Computed values

When V2BAs in R-3m is calculated with DFT (PBE), the ΔHf is -0.4 eV/atom.
When NH4H2PO2 in Cmme is calculated with r²SCAN+D4, the density ρ is 1.69 g/cm^3 and the E_hull (compound itself excluded from the hull) is 20 meV/atom. Experiment gives it a density of 1.634 g/cm³ (298 K).
We ran hybrid DFT (HSE06) on Ge1 P1 S1 in P222_1, no. 17 and found that its calculated Eg^dir is 2.60 eV.
When Cl6 Cr5 O9 in R3, no. 146 is calculated with r²SCAN+rVV10, the total magnetic moment per atom is 0.0 μB per atom.